Relaxed structures from a DFT study of Ca on Y's site next to Si on Y's site in Y2O3 (Ia-3)

They can include metastable forms and reference structures, such as a clean host or a free molecule. Learned potentials proposed many of the starting structures, and made any amorphous part.

A periodic cell (CaO96SiY62, charge -2), relaxed in DD-r2SCAN (26.7% exact exchange):
160
Lattice="0 -10.5661 -10.5661 10.5661 0 10.5661 -10.5661 -10.5661 0" pbc="T T T"
O -1.576 -11.873 -9.436
O -4.138 -14.264 -9.285
O -6.559 -17.005 -8.944
Y -2.616 -13.27 -7.952
Y -7.921 -18.495 -7.928
Y -4.942 -15.86 -7.928
Y -0.303 -10.6 -7.936
O -4.01 -11.875 -6.965
O -6.554 -14.679 -6.882
O 1.31 -9.434 -6.902
O -1.196 -12.162 -6.571
O -6.427 -19.533 -6.549
O -4.124 -17.462 -6.548
O -8.957 -17.11 -6.442
O -3.679 -14.619 -6.437
O -1.48 -9.339 -6.423
Y -5.276 -13.22 -5.639
Y 0.013 -7.916 -5.622
Y -2.734 -10.862 -5.424
Y -2.639 -16.195 -5.281
Y -7.93 -15.503 -5.28
Y 2.646 -10.229 -5.281
Y -5.28 -18.494 -4.942
Y -0.036 -13.17 -4.938
O -4.1 -9.073 -4.404
O -3.674 -19.866 -4.149
O -6.88 -17.116 -4.13
O -1.633 -14.558 -4.125
O -4.149 -12.082 -4.056
O 1.581 -11.817 -4.13
O -1.086 -6.859 -4.051
O -1.151 -17.425 -4.017
O -6.422 -14.252 -4.015
O 1.182 -8.962 -4.016
O -4.016 -17.007 -3.686
O -9.28 -14.696 -3.673
O 1.211 -14.628 -3.664
O -1.316 -11.662 -3.719
O 4.026 -9.41 -3.689
Y -2.634 -18.491 -2.656
Y -2.665 -13.156 -2.659
Y 5.631 -10.573 -2.656
Y -5.026 -10.496 -2.664
Ca -2.735 -7.836 -2.655
Y -5.624 -15.854 -2.641
Y -0.354 -15.827 -2.627
Y -7.908 -13.203 -2.644
Y 2.629 -13.191 -2.628
Y 0.316 -10.54 -2.64
Y 2.645 -7.93 -2.642
Y -0.352 -5.314 -2.643
O -1.265 -19.961 -1.628
O -4.016 -14.696 -1.603
O -6.524 -11.779 -1.558
O 4.01 -11.692 -1.587
O -1.247 -9.438 -1.556
O 1.295 -6.442 -1.601
O 1.216 -16.985 -1.544
O -1.184 -14.226 -1.259
O -9.391 -12.181 -1.276
O -4.187 -9.021 -1.253
O 6.441 -8.956 -1.316
O 4.147 -6.899 -1.265
O -1.169 -3.669 -1.29
O -1.642 -17.114 -1.152
O -6.882 -14.603 -1.159
O 1.145 -12.142 -1.25
O -3.685 -11.844 -1.159
O 6.88 -11.834 -1.191
O 1.635 -9.292 -1.153
O 3.644 -14.554 -1.136
O -1.534 -6.518 -1.099
Y -0.019 -7.93 -0.353
Y -0.01 -18.484 -0.329
Y -5.277 -13.214 -0.34
Y 5.273 -13.209 -0.339
Y 7.955 -10.268 -0.059
Y 2.635 -16.184 0.003
Y -2.655 -15.517 0.016
Y -7.913 -10.911 -0.012
Y 2.651 -10.89 0.028
Y -2.653 -10.211 -0.034
Y 2.656 -5.65 0
Y -2.657 -4.957 -0.038
Y -0.008 -13.196 0.35
Y -5.284 -7.935 0.337
Y 5.306 -7.948 0.336
Y 0.012 -2.671 0.315
O 1.588 -14.571 1.181
O -1.607 -11.83 1.173
O -6.881 -9.31 1.165
O -3.688 -6.559 1.161
O 6.885 -6.591 1.234
O 1.619 -4.037 1.151
O 1.144 -17.453 1.291
O -4.143 -14.288 1.292
O -6.426 -12.177 1.282
O 4.127 -12.161 1.286
O 3.707 -9.289 1.251
O -1.15 -8.958 1.287
O 9.415 -9.02 1.271
O 1.201 -6.913 1.29
O 6.564 -9.486 1.435
O -1.276 -14.694 1.599
O 1.266 -11.712 1.612
O -4.01 -9.412 1.623
O 4.043 -6.448 1.61
O -1.251 -4.166 1.564
O 1.287 -1.185 1.584
Y -2.641 -13.219 2.649
Y -5.62 -10.571 2.643
Y -0.334 -10.551 2.647
Y -2.639 -7.926 2.637
Y 0.351 -5.288 2.634
Y 2.649 -2.655 2.641
Y 0.319 -15.863 2.654
Y 2.644 -13.183 2.653
Y 5.045 -10.565 2.665
Y 7.92 -8.073 2.662
Y 2.669 -7.879 2.693
Y 5.629 -5.314 2.687
O 9.256 -6.497 3.643
O -4.009 -11.74 3.679
O 1.324 -9.388 3.688
O -1.27 -6.431 3.678
O 4.014 -4.139 3.675
O 1.155 -14.248 4.023
O -1.151 -12.169 4.014
O 1.114 -3.649 4.001
O 3.716 -11.782 4.141
O -1.582 -9.297 4.134
O 1.588 -6.523 4.122
O 6.882 -4.062 4.121
O 3.685 -1.276 4.128
O 6.317 -7.038 4.202
O 4.279 -8.82 4.252
Si 5.91 -8.612 4.654
Y 0.012 -7.912 4.944
Y 5.281 -2.66 4.937
Y -2.629 -10.918 5.286
Y 2.616 -4.917 5.329
Y 2.664 -10.205 5.37
Y 7.912 -5.649 5.369
Y 0.003 -13.209 5.637
O 1.594 -11.844 6.431
O 8.995 -4 6.418
O 4.103 -3.611 6.545
O 6.441 -1.601 6.528
O 1.092 -8.959 6.553
O 3.409 -6.378 6.638
O -1.273 -11.721 6.896
O 6.716 -6.08 7.05
O 3.733 -9.655 7.147
Y 0.356 -10.559 7.928
Y 2.657 -7.911 7.925
Y 4.916 -5.323 7.881
Y 7.893 -2.691 7.905
O 6.514 -4.065 9.029
O 4.113 -6.886 9.349
O 1.547 -9.306 9.472

A periodic cell (CaO96SiY62, charge +1, net moment 1 μB), relaxed in r2SCAN:
160
Lattice="0 -10.6089 -10.6089 10.6089 0 10.6089 -10.6089 -10.6089 0" pbc="T T T"
O -1.61 -11.879 -9.442
O -4.151 -14.311 -9.339
O -6.587 -17.032 -8.978
Y -7.977 -18.587 -8.066
Y -4.97 -15.894 -7.958
Y -2.648 -13.257 -7.958
Y -0.319 -10.621 -7.968
O -6.177 -20.3 -6.945
O -6.582 -14.738 -6.907
O -4.032 -11.766 -6.905
O 1.322 -9.426 -6.914
O -4.207 -17.549 -6.58
O -1.157 -12.213 -6.583
O -8.965 -17.192 -6.481
O -3.701 -14.645 -6.457
O -1.585 -9.332 -6.459
Y 0.015 -7.947 -5.657
Y -5.308 -13.253 -5.644
Y -2.65 -16.25 -5.301
Y -7.953 -15.561 -5.304
Y -2.647 -10.947 -5.307
Y 2.629 -10.262 -5.305
Y 0.004 -13.28 -4.986
Y -5.239 -18.561 -4.928
O -6.892 -17.204 -4.176
O -1.613 -14.648 -4.15
O 1.62 -11.87 -4.179
O -3.679 -19.939 -4.134
O -3.698 -9.337 -4.122
O -1.167 -17.519 -4.03
O -6.464 -14.302 -4.012
O -4.15 -12.211 -4.02
O 1.166 -9.006 -4.033
O -1.153 -6.919 -4.026
O 4.046 -9.431 -3.792
O -4.047 -17.096 -3.702
O -9.331 -14.744 -3.685
O 1.276 -14.743 -3.683
O -1.268 -11.773 -3.701
Y -0.336 -15.913 -2.653
Y -2.643 -13.26 -2.667
Y 2.655 -13.264 -2.657
Y 0.335 -10.607 -2.654
Y 5.647 -10.618 -2.661
Y 2.652 -7.951 -2.655
Y -2.638 -18.571 -2.63
Y -5.657 -15.897 -2.637
Y -7.959 -13.247 -2.619
Y -4.966 -10.61 -2.642
Y -2.653 -7.954 -2.647
Y -0.34 -5.301 -2.642
O -1.288 -20.063 -1.606
O 1.274 -17.076 -1.601
O -4.046 -14.724 -1.587
O 4.026 -11.75 -1.625
O -1.287 -9.478 -1.592
O 1.275 -6.48 -1.614
O -6.56 -11.767 -1.502
O -1.166 -14.313 -1.276
O -9.446 -12.21 -1.284
O 1.154 -12.218 -1.291
O 6.448 -9.009 -1.285
O 4.146 -6.911 -1.289
O -1.164 -3.697 -1.269
O -1.609 -17.187 -1.156
O 3.691 -14.626 -1.161
O -3.68 -11.894 -1.164
O 6.905 -11.88 -1.179
O 1.605 -9.335 -1.169
O -4.14 -9.015 -1.226
O -1.605 -6.588 -1.152
O -6.885 -14.611 -1.109
Y 0 -18.579 -0.349
Y 5.305 -13.26 -0.347
Y -5.258 -13.23 -0.314
Y -0.009 -7.963 -0.336
Y 2.648 -16.245 -0.007
Y -2.657 -15.581 -0.005
Y 2.649 -10.952 -0.002
Y -7.949 -10.863 0.042
Y -2.67 -10.284 -0.012
Y 7.955 -10.272 0.006
Y 2.642 -5.65 0.011
Y -2.649 -4.967 0.01
Y 0 -13.261 0.331
Y 5.3 -7.963 0.343
Y -5.364 -7.936 0.32
Y 0.029 -2.643 0.35
O -7.111 -9.069 0.891
O -1.628 -11.887 1.149
O 1.57 -4.064 1.12
O 1.593 -14.637 1.154
O 3.693 -9.341 1.157
O -3.7 -6.626 1.175
O 6.916 -6.586 1.155
O 1.154 -17.524 1.281
O -4.178 -14.307 1.285
O 4.137 -12.219 1.268
O -1.255 -9.011 1.28
O 9.458 -9.005 1.276
O 1.15 -6.946 1.273
O -1.296 -14.744 1.612
O 1.253 -11.764 1.601
O -6.085 -11.687 1.6
O 6.579 -9.45 1.608
O 4.027 -6.477 1.607
O -1.291 -4.147 1.615
O 1.296 -1.116 1.564
O -4.243 -9.642 1.764
Y -2.659 -13.281 2.606
Si -5.27 -10.657 2.625
Y 0.342 -5.295 2.64
Y 0.35 -15.909 2.659
Y 2.649 -13.253 2.651
Y -0.369 -10.612 2.651
Y 4.958 -10.609 2.653
Y -2.677 -7.951 2.691
Y 2.644 -7.966 2.653
Y 7.966 -7.966 2.652
Y 5.639 -5.332 2.662
Ca 2.64 -2.677 2.651
O -4.253 -11.627 3.561
O 1.253 -9.467 3.691
O -1.317 -6.486 3.686
O 9.349 -6.463 3.697
O 4.076 -4.204 3.749
O 1.148 -14.295 4.031
O -1.246 -12.215 4.022
O 4.142 -9.002 4.035
O 6.479 -6.915 4.039
O 1.125 -3.751 4.048
O 3.69 -11.881 4.141
O -1.634 -9.344 4.147
O 1.592 -6.601 4.144
O 6.957 -4.001 4.138
O 3.537 -1.469 4.453
Y -0.003 -7.963 4.961
Y 5.322 -2.747 4.99
Y -2.666 -10.943 5.317
Y 2.647 -10.265 5.304
Y 7.976 -5.657 5.308
Y 2.639 -4.971 5.284
Y -0.006 -13.259 5.649
Y 5.302 -7.958 5.653
O 1.609 -11.887 6.465
O 3.696 -6.589 6.467
O 9.007 -4.031 6.469
O 6.479 -1.61 6.538
O 1.16 -8.996 6.57
O 4.155 -3.701 6.588
O -1.29 -11.753 6.889
O 4.028 -9.466 6.928
O 6.587 -6.464 6.916
Y 0.343 -10.613 7.955
Y 2.649 -7.961 7.96
Y 4.966 -5.306 7.955
Y 7.967 -2.658 7.965
O 6.582 -4.143 9.001
O 4.154 -6.881 9.325
O 1.566 -9.352 9.412

A periodic cell (CaO96SiY62), relaxed in r2SCAN:
160
Lattice="0 -10.6089 -10.6089 10.6089 0 10.6089 -10.6089 -10.6089 0" pbc="T T T"
O -1.617 -11.888 -9.451
O -4.146 -14.335 -9.336
O -6.571 -17.073 -9.013
Y -7.918 -18.588 -7.972
Y -4.957 -15.956 -7.959
Y -2.654 -13.276 -7.962
Y -0.348 -10.605 -7.964
O -6.573 -14.762 -6.913
O -4.037 -11.78 -6.913
O 1.268 -9.449 -6.913
O -4.119 -17.561 -6.589
O -1.16 -12.222 -6.58
O -6.491 -19.561 -6.549
O -9.004 -17.187 -6.475
O -3.696 -14.65 -6.462
O -1.612 -9.333 -6.479
Y 0 -7.961 -5.655
Y -5.3 -13.274 -5.644
Y -2.657 -16.269 -5.315
Y -7.959 -15.58 -5.305
Y -2.657 -10.952 -5.326
Y 2.664 -10.254 -5.318
Y -5.315 -18.574 -4.96
Y 0.008 -13.254 -4.965
O -3.673 -9.333 -4.194
O -3.703 -19.945 -4.127
O -6.924 -17.185 -4.12
O -1.622 -14.606 -4.132
O 1.574 -11.857 -4.097
O -1.157 -17.506 -4.033
O -6.463 -14.309 -4.03
O -4.134 -12.222 -3.991
O 1.108 -9.011 -3.993
O -1.177 -6.942 -4.022
O -4.028 -17.055 -3.688
O -9.338 -14.76 -3.693
O 1.273 -14.743 -3.697
O -1.284 -11.722 -3.687
O 4.014 -9.448 -3.671
Y -2.655 -18.561 -2.651
Y -0.342 -15.909 -2.652
Y -7.953 -13.261 -2.652
Y 2.669 -13.26 -2.656
Y -2.617 -13.236 -2.66
Y -4.984 -10.549 -2.676
Y -5.642 -15.901 -2.647
Y 0.331 -10.653 -2.627
Y 5.647 -10.605 -2.643
Y -2.739 -7.961 -2.624
Y 2.629 -7.954 -2.638
Y -0.345 -5.334 -2.649
O -1.276 -20.055 -1.613
O 1.266 -17.072 -1.619
O -4.018 -14.663 -1.605
O -6.536 -11.764 -1.613
O 4.025 -11.759 -1.595
O -4.432 -8.782 -1.566
O 1.27 -6.465 -1.591
O -1.15 -14.279 -1.274
O -9.435 -12.22 -1.275
O 1.169 -12.227 -1.275
O 6.468 -8.994 -1.267
O 4.145 -6.907 -1.271
O -1.161 -3.729 -1.268
O -1.614 -17.166 -1.158
O -6.889 -14.62 -1.152
O 3.695 -14.624 -1.157
O -1.613 -6.643 -1.155
O 6.913 -11.888 -1.15
O -1.613 -9.773 -1.091
O 1.509 -9.349 -1.146
O -3.552 -11.643 -0.975
Y 0.001 -18.56 -0.349
Y 5.306 -13.266 -0.337
Y -5.323 -13.226 -0.318
Y -0.021 -7.967 -0.247
Y 2.652 -16.258 0.006
Y -2.65 -15.536 0.002
Y 2.647 -10.951 0.005
Y -7.932 -10.949 0.02
Si -2.623 -10.601 -0.02
Y 7.956 -10.261 0
Y 2.658 -5.631 0.003
Y -2.653 -4.985 0.003
Y 0.012 -13.24 0.333
Y -5.275 -7.993 0.25
Y 5.306 -7.946 0.348
Y 0.004 -2.652 0.341
O -1.714 -11.647 0.949
O -3.58 -9.708 1.011
O 1.593 -14.619 1.147
O -6.842 -9.319 1.111
O 3.685 -9.331 1.146
O -6.522 -12.289 1.243
O -3.691 -6.636 1.159
O 6.922 -6.558 1.152
O 1.598 -4.017 1.162
O 1.152 -17.511 1.269
O -4.143 -14.283 1.268
O 4.133 -12.215 1.275
O 9.444 -8.995 1.268
O 1.209 -6.862 1.256
O -1.277 -14.661 1.601
O 1.245 -11.772 1.603
O 6.574 -9.444 1.612
O -0.846 -8.783 1.553
O 4.042 -6.463 1.614
O -1.281 -4.157 1.605
O 1.264 -1.143 1.604
Y 0.342 -15.907 2.647
Ca -5.632 -10.65 2.633
Y -2.568 -7.986 2.601
Y 2.648 -7.949 2.648
Y 7.956 -7.95 2.647
Y 0.349 -5.302 2.648
Y 2.654 -13.269 2.658
Y -2.705 -13.22 2.669
Y -0.312 -10.553 2.672
Y 4.958 -10.608 2.652
Y 5.649 -5.292 2.651
Y 2.652 -2.63 2.661
O -4.003 -11.765 3.732
O 1.293 -9.458 3.725
O -1.284 -6.47 3.685
O 9.333 -6.453 3.686
O 4.033 -4.147 3.701
O 1.165 -14.309 4.029
O -1.152 -12.223 3.984
O 4.151 -8.998 4.017
O 6.461 -6.898 4.028
O 1.146 -3.703 4.042
O 3.7 -11.891 4.145
O 1.606 -6.581 4.144
O 6.931 -4.011 4.123
O -1.628 -9.341 4.182
O 3.657 -1.299 4.194
Y -0.002 -7.956 4.962
Y 5.294 -2.625 4.959
Y -2.659 -10.957 5.318
Y 2.652 -10.274 5.305
Y 7.963 -5.649 5.304
Y 2.655 -4.958 5.302
Y -0.004 -13.268 5.643
Y 5.303 -7.951 5.64
O 1.608 -11.89 6.463
O 3.701 -6.579 6.465
O 9.002 -4.04 6.465
O 1.156 -8.999 6.586
O 4.147 -3.698 6.582
O 6.457 -1.616 6.602
O -1.268 -11.785 6.914
O 4.019 -9.456 6.878
O 6.59 -6.46 6.915
Y 0.349 -10.61 7.961
Y 2.658 -7.958 7.965
Y 4.955 -5.306 7.964
Y 7.957 -2.662 7.963
O 6.582 -4.159 9.01
O 4.105 -6.867 9.352
O 1.61 -9.334 9.453

A periodic cell (CaO96SiY62, charge -2), relaxed in r2SCAN:
160
Lattice="0 -10.6089 -10.6089 10.6089 0 10.6089 -10.6089 -10.6089 0" pbc="T T T"
O -1.583 -11.923 -9.476
O -4.157 -14.321 -9.321
O -6.587 -17.072 -8.981
Y -7.953 -18.57 -7.96
Y -4.963 -15.924 -7.96
Y -2.627 -13.324 -7.984
Y -0.304 -10.643 -7.968
O -4.025 -11.918 -6.993
O -6.583 -14.741 -6.91
O 1.317 -9.474 -6.93
O -6.451 -19.611 -6.577
O -4.143 -17.533 -6.576
O -1.199 -12.212 -6.599
O -8.993 -17.182 -6.466
O -3.694 -14.675 -6.462
O -1.487 -9.375 -6.446
Y -5.298 -13.274 -5.661
Y 0.013 -7.947 -5.643
Y -2.743 -10.908 -5.445
Y -2.649 -16.26 -5.302
Y -7.962 -15.566 -5.302
Y 2.657 -10.271 -5.303
Y -5.301 -18.568 -4.962
Y -0.035 -13.224 -4.958
O -4.113 -9.109 -4.417
O -3.689 -19.944 -4.168
O -6.909 -17.187 -4.149
O -1.639 -14.615 -4.144
O -4.167 -12.132 -4.07
O 1.588 -11.867 -4.149
O -1.091 -6.887 -4.064
O -1.153 -17.496 -4.031
O -6.446 -14.309 -4.03
O 1.184 -8.998 -4.03
O -4.031 -17.073 -3.7
O -9.316 -14.757 -3.687
O 1.22 -14.692 -3.678
O -1.323 -11.708 -3.733
O 4.04 -9.45 -3.703
Y -2.645 -18.566 -2.666
Y -5.646 -15.918 -2.651
Y -7.941 -13.257 -2.655
Y -2.675 -13.209 -2.669
Y 0.317 -10.584 -2.651
Y 5.653 -10.616 -2.666
Y -5.046 -10.538 -2.676
Y 2.656 -7.963 -2.652
Ca -2.745 -7.869 -2.667
Y -0.352 -5.336 -2.653
Y -0.355 -15.891 -2.638
Y 2.64 -13.245 -2.639
O -1.273 -20.044 -1.634
O 1.224 -17.052 -1.551
O -4.031 -14.757 -1.61
O -6.553 -11.822 -1.565
O 4.024 -11.738 -1.594
O -1.254 -9.476 -1.564
O 1.301 -6.466 -1.607
O -1.187 -14.284 -1.266
O -9.431 -12.231 -1.283
O 1.147 -12.191 -1.257
O -4.203 -9.056 -1.261
O 6.465 -8.992 -1.322
O 4.165 -6.927 -1.272
O -1.172 -3.684 -1.296
O -1.649 -17.185 -1.154
O -6.91 -14.659 -1.162
O -3.7 -11.895 -1.161
O 6.908 -11.883 -1.193
O 1.642 -9.328 -1.155
O 3.659 -14.612 -1.139
O -1.542 -6.548 -1.106
Y -0.02 -7.962 -0.353
Y -0.009 -18.56 -0.33
Y -5.298 -13.267 -0.341
Y 5.295 -13.264 -0.341
Y 7.986 -10.311 -0.057
Y 2.646 -16.249 0.003
Y -2.666 -15.58 0.016
Y -7.945 -10.955 -0.012
Y 2.662 -10.934 0.028
Y -2.663 -10.253 -0.035
Y 2.667 -5.672 0
Y -2.668 -4.978 -0.038
Y -0.008 -13.25 0.35
Y -5.305 -7.967 0.337
Y 5.327 -7.979 0.338
Y 0.012 -2.682 0.316
O 1.594 -14.628 1.183
O -1.613 -11.88 1.175
O -6.909 -9.345 1.167
O -3.703 -6.588 1.163
O 6.912 -6.618 1.236
O 1.625 -4.051 1.154
O 1.147 -17.524 1.298
O -4.162 -14.345 1.3
O -6.45 -12.226 1.289
O 4.146 -12.212 1.293
O 3.721 -9.325 1.253
O 9.456 -9.057 1.278
O -1.153 -8.994 1.293
O 1.203 -6.941 1.297
O 6.591 -9.525 1.445
O -1.283 -14.756 1.605
O 1.273 -11.757 1.619
O -4.024 -9.453 1.629
O 4.057 -6.471 1.618
O -1.259 -4.185 1.57
O 1.294 -1.187 1.591
Y -2.65 -7.959 2.647
Y 0.351 -5.309 2.646
Y 0.319 -15.927 2.665
Y -2.651 -13.272 2.659
Y 2.654 -13.238 2.663
Y -5.642 -10.613 2.654
Y -0.335 -10.594 2.657
Y 5.062 -10.607 2.675
Y 7.955 -8.103 2.672
Y 2.678 -7.91 2.703
Y 5.651 -5.334 2.698
Y 2.659 -2.666 2.652
O -4.023 -11.784 3.694
O 1.33 -9.428 3.701
O -1.277 -6.455 3.692
O 9.293 -6.521 3.659
O 4.028 -4.158 3.689
O 1.157 -14.306 4.037
O -1.154 -12.218 4.029
O 1.117 -3.663 4.015
O 1.594 -6.55 4.142
O 6.91 -4.075 4.141
O 3.7 -1.283 4.147
O 3.73 -11.833 4.159
O -1.589 -9.333 4.153
O 6.34 -7.058 4.219
O 4.294 -8.856 4.267
Si 5.938 -8.647 4.67
Y 0.012 -7.945 4.965
Y 5.302 -2.67 4.957
Y -2.64 -10.962 5.308
Y 2.673 -10.248 5.391
Y 7.945 -5.669 5.391
Y 2.628 -4.938 5.35
Y 0.003 -13.263 5.659
O 9.03 -4.015 6.443
O 1.601 -11.893 6.456
O 1.095 -8.995 6.582
O 4.123 -3.627 6.573
O 6.465 -1.607 6.557
O 3.428 -6.411 6.658
O -1.28 -11.767 6.924
O 6.743 -6.111 7.078
O 3.75 -9.691 7.172
Y 4.937 -5.347 7.911
Y 7.925 -2.701 7.938
Y 0.355 -10.602 7.961
Y 2.669 -7.943 7.956
O 6.543 -4.084 9.064
O 4.132 -6.915 9.383
O 1.553 -9.343 9.512
